We ran DFT (LDA) on ZrTi2AgN [P4/mmm, No. 123] (+2% axial strain along [110] at fixed cross-section) and found that its electronic density of states near the Fermi level (within about 0.2 eV) is 0.914 states/eV per atom, its strain energy E_s is 5.553 meV atom⁻¹ and its uniaxial stress (+ tensile, − compressive) is 5.859 GPa.